Co(0001) without adsorbates, recoil ejection of Co from the surface, kick 50° from the outward normal at a random open azimuth to the Co atom, which has 9 Co-Co bonds to the surface and is outermost, 0.63 nm² cell at 0 K
functional: r2SCAN
mean length of its Co-Co bonds to the surface (before the kick): 2.44 Å
Bader charge of the kicked Co (before the kick): -0.02 e
mean Bader charge of the Co bonded to it (before the kick): -0.01 e